Simulation summary

Formula	Space group	Case	Method	Result
(100) KInTe2 surface	I4/mcm, No. 140	8.6 Å film	DFT (r2SCAN)	theoretical direct band gap 1.932 eV
ordered Cd0.5Hg0.5S	-	(100)-cut slab, about 10 Å thick ({110} on the underlying cubic axes), with Te for the outermost S	DFT-LDA	E_vac − E_VBM 4.88 eV
(010) CsRbHOCl surface	Cm, No. 8	12.9 Å film	HSEsol	E_vac − E_VBM 4.66 eV
ordered In0.5Al0.5P0.25Sb0.5As0.25	Cmm2, No. 35	-	hybrid DFT (HSE06)	formation enthalpy -0.33 eV per atom